{"formula": "BeCdAs4", "sg": "Pc", "xc": "r2SCAN+rVV10", "bulk modulus K [GPa]": 61}
{"formula": "Co2NiCaO6", "sg": "P-31m", "xc": "r2SCAN+rVV10", "theoretical min. direct gap [eV]": 1.11}
{"formula": "KAu8Ga14", "sg": "P-3m1", "xc": "r²SCAN", "bulk modulus K [GPa]": 64}
{"formula": "Be6Ni2Si", "sg": "I4_1/amd", "case": "(001) slab, non-spin-polarized", "xc": "r²SCAN", "E_vac − EF [eV]": 4.98}
{"formula": "VHfP", "sg": "Pnma", "xc": "r²SCAN", "average volume per atom [Å³/atom]": 14.8}
{"formula": "phenakite (Be2SiO4)", "case": "temperature: 300", "xc": "HSE06", "κL,c (300 K, BTE, HSE06) [W m-1 K-1]": 81.30}
{"formula": "Sc3CS2", "sg": "C2/m", "xc": "r²SCAN", "bulk modulus K [GPa]": 120}
{"formula": "LaO3", "sg": "Pmmn", "xc": "r2SCAN+rVV10", "remark": "the magnetic order is undecided", "net spin moment [Bohr magnetons per atom]": 0.25}
{"formula": "sternbergite (Fe2AgS3)", "xc": "HSE06", "theoretical band gap Eg [eV]": 2.21}
{"formula": "Co2ULiB8", "sg": "Pmc2_1", "case": "(110) slab", "xc": "r²SCAN", "surface energy [J/m²]": 2.17}
{"formula": "antiperovskite InNi3N", "xc": "r²SCAN", "theoretical band gap Eg [eV]": 0.00}
{"formula": "BiCuOSe", "sg": "P4/nmm", "xc": "HSE06", "theoretical band gap Eg [eV]": 1.13, "expt.": "band gap = 0.82 eV (ZrSiCuAs type)"}